First-principles data

Crystal, Space group, Theory, Remark, Magnetization M [μB per atom]
orthorhombic Te3Y, Cmcm, rev-vdW-DF2, -, 0.00
tetragonal AgCu7N16P8, I-4, DFT-PBEsol, -, 0.00
rhombohedral perovskite CuLaO3, -, r2SCAN+U, -, 0.00
trigonal CGa2Ti6, P-3m1, DFT-r2SCAN, -, 0.00
Bi8NiAl7(BO3)16, C2, DFT-r2SCAN, the magnetic order is undecided, 0.04
mitrofanovite Pt3Te4, -, vdW-DF-cx, -, 0.00
RbNdTe4, P4/nbm, r2SCAN+rVV10, 4f moments left out, 0.00
hexagonal Mg3Pt2Sc3, P-62m, DFT-r2SCAN, -, 0.00